Simulation summary

TiSe (titanium(II) selenide) (space group P-6m2), on the lattice of ZrSe by PBEsol+DMFT → largest lasting moment of a d shell in the paramagnet 0.145 μB, largest instantaneous moment of a d shell 1.646 μB, mass enhancement of the quasiparticles 1.316
MoNbS6Ti (space group P3m1) by PBEsol+DMFT → largest lasting moment of a d shell in the paramagnet 0.220 μB, largest instantaneous moment of a d shell 1.744 μB, mass enhancement of the quasiparticles 1.137
Ni9Sb2Zn (space group P4/mmm) by PBEsol+DMFT → largest lasting moment of a d shell in the paramagnet 0.277 μB, largest instantaneous moment of a d shell 1.007 μB, mass enhancement of the quasiparticles 1.759
HgO10V4 (space group Amm2), on the lattice of V4ZnO10 by PBEsol+DMFT → largest lasting moment of a d shell in the paramagnet 0.984 μB, largest instantaneous moment of a d shell 1.616 μB
CoMn (space group P3m1) by PBEsol+DMFT → largest lasting moment of a d shell in the paramagnet 0.580 μB, largest instantaneous moment of a d shell 2.121 μB, mass enhancement of the quasiparticles 1.676
Cu3O5Sr2 (space group Cmmm), -1% biaxial strain in the (010) plane by PBEsol+DMFT → largest lasting moment of a d shell in the paramagnet 0.334 μB, largest instantaneous moment of a d shell 0.904 μB, mass enhancement of the quasiparticles 3.020
RhTeV (space group F-43m) by PBEsol+DMFT → largest lasting moment of a d shell in the paramagnet 2.208 μB, largest instantaneous moment of a d shell 2.706 μB
CrPd6Ru (space group P4/mmm) by PBEsol+DMFT → largest lasting moment of a d shell in the paramagnet 4.112 μB, largest instantaneous moment of a d shell 4.239 μB
Co2CuPt (space group P4mm), on the lattice of Co2NiCu by PBEsol+DMFT → largest lasting moment of a d shell in the paramagnet 0.700 μB, largest instantaneous moment of a d shell 1.572 μB, mass enhancement of the quasiparticles 1.862
RuSc6Te2 (space group P-62m), -0.75% uniaxial strain along [1-100] by PBEsol+DMFT → largest lasting moment of a d shell in the paramagnet 0.058 μB, largest instantaneous moment of a d shell 1.478 μB, mass enhancement of the quasiparticles 1.010
Al3Cr4Ta (space group P4/mmm) by PBEsol+DMFT → largest lasting moment of a d shell in the paramagnet 2.857 μB, largest instantaneous moment of a d shell 3.251 μB
AsNi9Ru2 (space group P4/mmm) by PBEsol+DMFT → largest lasting moment of a d shell in the paramagnet 0.477 μB, largest instantaneous moment of a d shell 1.583 μB, mass enhancement of the quasiparticles 1.631
Co4Fe8GaGe3 (space group P-43m) by PBEsol+DMFT → largest lasting moment of a d shell in the paramagnet 2.492 μB, largest instantaneous moment of a d shell 2.714 μB
Ga2MgRh4Zn (space group P4/mmm), P4/mmm order with 100% unlike pairs by PBEsol+DMFT → largest lasting moment of a d shell in the paramagnet 0.035 μB, largest instantaneous moment of a d shell 1.112 μB, mass enhancement of the quasiparticles 1.116
Y3FeIn5 (space group P-62m) by PBEsol+DMFT (remark: not the ground state) → largest lasting moment of a d shell in the paramagnet 2.005 μB, largest instantaneous moment of a d shell 2.376 μB
orthorhombic CuO2Sr, +1.12% shear strain between [001] and [100] by PBEsol+DMFT → largest lasting moment of a d shell in the paramagnet 0.797 μB, largest instantaneous moment of a d shell 0.923 μB
MoNb4V4 (space group I4/mmm) by PBEsol+DMFT → largest lasting moment of a d shell in the paramagnet 0.352 μB, largest instantaneous moment of a d shell 1.902 μB, mass enhancement of the quasiparticles 1.268
WFeRu6 (space group P4/mmm), +1.12% shear strain between [001] and [110] by PBEsol+DMFT (remark: not the ground state) → largest lasting moment of a d shell in the paramagnet 1.192 μB, largest instantaneous moment of a d shell 2.163 μB, mass enhancement of the quasiparticles 1.633
Fe3Mn3NiPd (space group Cmcm) by PBEsol+DMFT → largest lasting moment of a d shell in the paramagnet 3.290 μB, largest instantaneous moment of a d shell 3.510 μB
Cl2F6Fe (space group R-3) by PBEsol+DMFT → largest lasting moment of a d shell in the paramagnet 2.954 μB, largest instantaneous moment of a d shell 3.166 μB
RhCoNi2Cu2 (space group Cm) by PBEsol+DMFT → largest lasting moment of a d shell in the paramagnet 1.180 μB, largest instantaneous moment of a d shell 1.722 μB, mass enhancement of the quasiparticles 2.276
Co2Fe2Mn3 (space group Fmmm), +1.6% uniaxial strain along [001] by PBEsol+DMFT → largest lasting moment of a d shell in the paramagnet 3.368 μB, largest instantaneous moment of a d shell 3.575 μB
Co2FeHf3 (space group P4/mmm) by PBEsol+DMFT → largest lasting moment of a d shell in the paramagnet 0.413 μB, largest instantaneous moment of a d shell 1.678 μB, mass enhancement of the quasiparticles 1.595
MoS8Sn2Zr (space group C2/m) by PBEsol+DMFT → largest lasting moment of a d shell in the paramagnet 1.138 μB, largest instantaneous moment of a d shell 2.025 μB
SrCuO6I (space group P-31c), -3% biaxial strain in the (0001) plane by PBEsol+DMFT → largest lasting moment of a d shell in the paramagnet 1.534 μB, largest instantaneous moment of a d shell 1.631 μB
B2LaTi2 (space group I4/mmm) by PBEsol+DMFT → largest lasting moment of a d shell in the paramagnet 0.205 μB, largest instantaneous moment of a d shell 1.579 μB, mass enhancement of the quasiparticles 1.163
Co3Hf2Mn (space group R-3m), -1.5% biaxial strain in the (0001) plane by PBEsol+DMFT → largest lasting moment of a d shell in the paramagnet 1.512 μB, largest instantaneous moment of a d shell 2.428 μB, mass enhancement of the quasiparticles 2.151
O6RuSrTe (space group P-31m) by PBEsol+DMFT → largest lasting moment of a d shell in the paramagnet 0.954 μB, largest instantaneous moment of a d shell 1.878 μB, mass enhancement of the quasiparticles 1.756
CuAu-type IrNb, -0.8% biaxial strain in the (100) plane by PBEsol+DMFT → largest lasting moment of a d shell in the paramagnet 0.092 μB, largest instantaneous moment of a d shell 1.714 μB, mass enhancement of the quasiparticles 1.076
La2FeTe (space group R-3m) by PBEsol+DMFT → largest lasting moment of a d shell in the paramagnet 2.296 μB, largest instantaneous moment of a d shell 2.573 μB
HNbS2 (space group R3m) by PBEsol+DMFT → largest lasting moment of a d shell in the paramagnet 0.002 μB, largest instantaneous moment of a d shell 1.643 μB
Sn2V (space group P6422) by PBEsol+DMFT → largest lasting moment of a d shell in the paramagnet 0.947 μB, largest instantaneous moment of a d shell 2.258 μB, mass enhancement of the quasiparticles 1.889